Simulation summary

orthorhombic Fe₂AgSbTe₄ (Fmm2) was studied in DFT (LDA) (remark: not the ground state), where its density of states within about 0.4 eV of the Fermi level equals 1.142 states/eV per atom, its spin polarisation near the Fermi level equals -58.29 % and its largest spin moment on one atom equals 2.849 μB.
monoclinic Ni₃Pd₃Fe₂ (Pm) (-0.75% biaxial strain in the (001) plane) was studied in TASK, where its magnetic moment equals 1.15 μB/atom.
Within PET-OMat-S (machine-learned potential), rhombohedral IrTiO₃ (R3̄m) is found to have a shear modulus (Hill average) of 43.47 GPa, a Young's modulus (Hill average) of 121.3 GPa, an elastic constant C11 of 236.9 GPa, an elastic constant C12 of 134.9 GPa, an elastic constant C13 of 193.3 GPa and an elastic constant C33 of 295.4 GPa.
Within DFT (LDA), monoclinic ZrO2 (P21/c) (+3% shear strain between [010] and [100]) is found to have an electron effective mass of 1.64 m_e.